PSe in P2_1/c
functional: r2SCAN+rVV10
average volume of phosphorus atoms by Bader partitioning: 21.9 Å^3
average volume of selenium atoms by Bader partitioning: 30.9 Å^3